DFT (PBE) run on ordered Ge0.5Si0.5O2 (P21212), neutral O monovacancy (VO) (next to 1 Ge and 2 Si), calculated in a cell of 24 atoms finished: calculated widest gap near the Fermi level = 2.686 eV, calculated gap between filled and empty levels = 2.686 eV